First-principles data

## Ba₂HfSe₄ in I4/mmm, tetragonal, +1.5% biaxial strain parallel to (001)
r2SCAN meta-GGA results
lowest optical phonon frequency at Γ (imaginary shown as negative): 22.61 cm⁻¹

## Pb₂Zn₂BiSbF₂ in P4mm, tetragonal
HSE06 hybrid DFT results
lowest optical phonon frequency at Γ (imaginary shown as negative): 13.86 cm⁻¹